formula; symmetry; system; method; remark; result
ScZr2Zn6; P6/mmm; (10-10) surface plane, 6.4 Å thick; r²SCAN+rVV10; -; surface energy 2.00 J/m²
indium gallium zinc oxide (InGaZnO4); R3m; (11-20) surface plane, 5.0 Å thick; HSE06+D3(BJ); -; electron affinity 4.19 eV
CsK2PdF5; P4/mbm; -; HSE06; -; "calculated widest gap near the Fermi level 4.729 eV; calculated gap between filled and empty levels 4.729 eV"
ScHf3Te8; C2/m; neutral Sc-on-Hf antisite (site 1 of 2), 24-atom cell; r²SCAN+D3(BJ); doubtful: a label or description may not fit the structure that was computed; density of states within about 0.4 eV of the Fermi level 0.328 states/eV per atom
BaMg2Ag2Ga2; R-3m; (10-11) surface plane, 3.9 Å thick; r²SCAN; -; work function 3.55 eV
Pt4Pd3; Immm; neutral V_Pt (next to 5 Pd and 7 Pt), 35-atom host supercell; SOGGA; -; density of states within about 0.4 eV of the Fermi level 1.597 states/eV per atom
NaSrTa2O6; Cmmm; -; r²SCAN; -; density of states within about 0.4 eV of the Fermi level 0.174 states/eV per atom
Cu3In7; Im-3m; neutral In-on-Cu antisite, 40-atom cell; r²SCAN; -; "mean outward shift of the defect site's first shell of neighbours 0.192 Å; largest shift of a host atom 0.244 Å"
InGa3AsSb3; R3m; (11-20) surface plane, 8.6 Å thick; r²SCAN; -; electron affinity 3.87 eV
MgZr3N; Pmmm; O substituting for N, 1 in 6; r²SCAN; -; density of states within about 0.4 eV of the Fermi level 0.563 states/eV per atom
Ti5TaIn4; P4/mmm; -; r²SCAN+SOC; -; density of states within about 0.4 eV of the Fermi level 0.865 states/eV per atom
Ga8Te3Se4S; Pm; -; HSE06+D3(BJ); -; "calculated widest gap near the Fermi level 1.431 eV; calculated gap between filled and empty levels 1.431 eV"
Ta3S4; P6_3/m; (0001) surface plane, 8.3 Å thick; r²SCAN; -; surface energy 1.18 J/m²
Cd5SSe4; I-4; (100) surface, 14.3 Å film; vdW-DF2; -; electron affinity 5.20 eV
Ti4NbCN4; I4/mmm; -; HSE06; -; density of states within about 0.4 eV of the Fermi level 0.335 states/eV per atom
disodium acetylide (NaC); Immm; Li_Na, 1 in every 16 substituted; AM05; -; "calculated widest gap near the Fermi level 3.440 eV; calculated gap between filled and empty levels 3.440 eV"
Ga6Te4SeS; Cm; sheet, 2 layers; HSE06+D3(BJ); doubtful; ionization potential 5.71 eV
Ta3Te2; I4/mmm; -; r²SCAN+rVV10; doubtful: it includes the strain energy of another functional's geometry; formation energy -0.27 eV per atom
Cs2Ba2AsSb; P4mm; -; GW (G0W0@HSE06); -; calculated band gap 1.61 eV
TiPdZn2; F-43m; (110) surface, 10.8 Å film; HSE06; -; density of states within about 0.2 eV of the Fermi level 0.307 states/eV per atom
Rb2MnI6; Fm-3m; (111) surface plane, 12.8 Å thick; r²SCAN+rVV10; -; surface energy 0.16 J/m²
Sc3CuZn3Si2; P31m; neutral Zn_Si, 27-atom cell, chemical potentials of the pure elements; PBEsol; -; formation energy 1.14 eV
Hf3NbMo2N6; R3; neutral V_N (site 1 of 2), 48-atom host supercell; EV93; -; density of states within about 0.4 eV of the Fermi level 0.322 states/eV per atom
Cu2HgGeS2Te2; Fmm2; (110) surface plane, 8.7 Å thick; PBEsol; -; "mean distance to the nearest neighbour 2.353 Å; distance between the film's outermost nuclei 8.234 Å; shortest distance between two atoms 2.181 Å"